Simulation summary

Q: What does r²SCAN give for Ba3W2O9 (#167)?
A: The ΔHf is -2.92 eV/atom.

Task: estimate the r2SCAN+rVV10 result for Sr3NPo (#221).
Answer: ΔHf -1.05 eV/atom